{"compound": "OsRhAl2", "space_group": "Fm-3m, cubic", "method": "r2SCAN", "net magnetic moment μ [μ_B/atom]": 0.00}
{"compound": "ZnSe2O4", "space_group": "P21/c", "method": "r²SCAN+rVV10", "net magnetic moment μ [μ_B/atom]": 0.00}
{"compound": "BiAlCl6", "space_group": "P-31c", "method": "r²SCAN+rVV10", "net magnetic moment μ [μ_B/atom]": 0.00}
{"compound": "Na3Sb(AsF6)2F6", "space_group": "P-3, trigonal", "method": "r2SCAN", "net magnetic moment μ [μ_B/atom]": 0.00}